Computed values

When a film, in (10-10) orientation, of Ru<sub>5</sub>W (~8 Å slab cut parallel to {11-20} of the hexagonal parent structure, with Co occupying the outermost Ru sites) is calculated with DFT (PBEsol), the average distance from each atom to its closest neighbor is 2.483 Å, the thickness between the outermost atoms is 6.322 Å and the separation between a replacement atom and the closest atom in the rest of the thin film is 2.457 Å.

When a rhombohedral B<sub>2</sub>W(11-20) slab [R-3m] (film thickness 6.0 Å) is calculated with DFT (r2SCAN), the average distance from each atom to its closest neighbor is 1.880 Å, the film thickness t from the outermost nuclear positions is 4.667 Å and the minimum interatomic distance is 1.651 Å.

We ran DFT (r2SCAN) on the (010) surface of ZrTe2 [C2/m] (7.7 Å film) and found that its average distance from each atom to its closest neighbor is 2.830 Å, its film thickness t from the outermost nuclear positions is 6.770 Å and its minimum interatomic distance is 2.739 Å.

We ran DFT (PBEsol) on a (010) film of V2FePt3 (about 11 Å thick ({110} on the underlying tetragonal axes), with Ni for the outermost Pt) (remark: doubtful) and found that its average distance from each atom to its closest neighbor is 2.516 Å, its thickness between the outermost atoms is 9.068 Å and its separation between a replacement atom and the closest atom in the rest of the thin film is 2.432 Å.

When a trigonal Cu<sub>2</sub>Mg<sub>3</sub>Rh(10-10) slab [P-3m1] (film thickness 3.8 Å) is calculated with DFT (r2SCAN), the average distance from each atom to its closest neighbor is 2.513 Å, the film thickness t from the outermost nuclear positions is 2.926 Å and the minimum interatomic distance is 2.460 Å.

We ran DFT (PBEsol) on a (100) film of Ta8Pd (about 10 Å thick, with V for the outermost Ta) and found that its average distance from each atom to its closest neighbor is 2.701 Å, its thickness between the outermost atoms is 7.436 Å and its separation between a replacement atom and the closest atom in the rest of the thin film is 2.625 Å.

When a tetragonal AgAl<sub>2</sub>Co(100) slab [I-4m2] (film thickness 5.5 Å) is calculated with DFT (r2SCAN), the average distance from each atom to its closest neighbor is 2.512 Å, the film thickness t from the outermost nuclear positions is 4.022 Å and the minimum interatomic distance is 2.366 Å.

When a tetragonal As<sub>2</sub>BaSc<sub>2</sub>(100) slab [I4/mmm] (film thickness 6.6 Å) is calculated with DFT (PBEsol), the average distance from each atom to its closest neighbor is 2.786 Å, the film thickness t from the outermost nuclear positions is 4.593 Å and the minimum interatomic distance is 2.584 Å.

When a trigonal CrMo<sub>2</sub>N<sub>4</sub>Ru(11-20) slab [P3m1] (film thickness 4.2 Å) is calculated with DFT (r2SCAN), the average distance from each atom to its closest neighbor is 1.926 Å, the film thickness t from the outermost nuclear positions is 2.964 Å and the minimum interatomic distance is 1.805 Å.

When a tetragonal Ag<sub>2</sub>HfZr(110) slab [P4mm] (film thickness 4.8 Å) is calculated with DFT (r2SCAN), the average distance from each atom to its closest neighbor is 2.828 Å, the film thickness t from the outermost nuclear positions is 2.782 Å and the minimum interatomic distance is 2.809 Å.

We ran DFT (r2SCAN) on a tetragonal AsCs<sub>2</sub>F<sub>5</sub>(100) slab [I4mm] (film thickness 16.5 Å) and found that its average distance from each atom to its closest neighbor is 2.194 Å, its film thickness t from the outermost nuclear positions is 15.80 Å and its minimum interatomic distance is 1.783 Å.

When a tetragonal Ni<sub>4</sub>Pd<sub>4</sub>Rh(110) slab [I4/mmm] (film thickness 22.4 Å) is calculated with DFT (PBEsol), the average distance from each atom to its closest neighbor is 2.555 Å, the film thickness t from the outermost nuclear positions is 20.50 Å and the minimum interatomic distance is 2.455 Å.

When the (001) surface of CaNi4Sn6 [I-42m] (14.0 Å film) is calculated with DFT (r2SCAN), the average distance from each atom to its closest neighbor is 2.586 Å, the film thickness t from the outermost nuclear positions is 13.59 Å and the minimum interatomic distance is 2.438 Å.

We ran DFT (r2SCAN) on a monoclinic BiO<sub>2</sub>(001) slab [C2/c] (film thickness 11.9 Å) and found that its average distance from each atom to its closest neighbor is 2.096 Å, its film thickness t from the outermost nuclear positions is 11.42 Å and its minimum interatomic distance is 2.055 Å.

We ran DFT (r2SCAN) on a monoclinic Pb<sub>5</sub>SSe<sub>2</sub>Te<sub>2</sub>(010) slab [C2/m] (film thickness 6.6 Å) and found that its average distance from each atom to its closest neighbor is 2.891 Å, its film thickness t from the outermost nuclear positions is 4.606 Å and its minimum interatomic distance is 2.667 Å.

When an orthorhombic S<sub>4</sub>SnTi(110) slab [Imma] (film thickness 7.5 Å) is calculated with DFT (r2SCAN), the average distance from each atom to its closest neighbor is 2.389 Å, the film thickness t from the outermost nuclear positions is 5.694 Å and the minimum interatomic distance is 2.317 Å.

When a hexagonal Cu<sub>3</sub>Mg<sub>2</sub>P(10-10) slab [P6<sub>3</sub>/mmc] (film thickness 12.9 Å) is calculated with DFT (r2SCAN), the average distance from each atom to its closest neighbor is 2.525 Å, the film thickness t from the outermost nuclear positions is 11.64 Å and the minimum interatomic distance is 2.335 Å.

We ran DFT (r2SCAN) on the (100) surface of La2AgSn2 [P4/mbm] (11.4 Å film) and found that its average distance from each atom to its closest neighbor is 3.068 Å, its film thickness t from the outermost nuclear positions is 10.68 Å and its minimum interatomic distance is 2.874 Å.

We ran DFT (r2SCAN) on the (101) surface of Ni2AuSn [I4/mmm] (8.8 Å film) and found that its average distance from each atom to its closest neighbor is 2.607 Å, its film thickness t from the outermost nuclear positions is 7.077 Å and its minimum interatomic distance is 2.552 Å.

We ran hybrid DFT (HSE06) on a monoclinic O<sub>6</sub>SnTa<sub>2</sub>(110) slab [C2/m] (film thickness 3.5 Å) and found that its average distance from each atom to its closest neighbor is 1.910 Å, its film thickness t from the outermost nuclear positions is 2.450 Å and its minimum interatomic distance is 1.821 Å.

We ran hybrid DFT (HSE06) on a tetragonal Cd<sub>4</sub>MgO<sub>5</sub>(001) slab [I4/m] (film thickness 6.9 Å) and found that its average distance from each atom to its closest neighbor is 2.213 Å, its film thickness t from the outermost nuclear positions is 4.634 Å and its minimum interatomic distance is 2.112 Å.

When the (11-20) surface of CaAg2Se2 [P-3m1] (8.6 Å film) is calculated with hybrid DFT (HSE06), the average distance from each atom to its closest neighbor is 2.711 Å, the film thickness t from the outermost nuclear positions is 6.771 Å and the minimum interatomic distance is 2.651 Å.

When a tetragonal BaPtZn<sub>3</sub>(100) slab [I4mm] (film thickness 4.4 Å) is calculated with DFT (PBEsol), the average distance from each atom to its closest neighbor is 2.619 Å, the film thickness t from the outermost nuclear positions is 3.532 Å and the minimum interatomic distance is 2.457 Å.

We ran DFT (r2SCAN) on a trigonal Cu<sub>2</sub>LaSb<sub>2</sub>Sr(11-20) slab [P-3m1] (film thickness 8.8 Å) and found that its average distance from each atom to its closest neighbor is 2.722 Å, its film thickness t from the outermost nuclear positions is 6.990 Å and its minimum interatomic distance is 2.477 Å.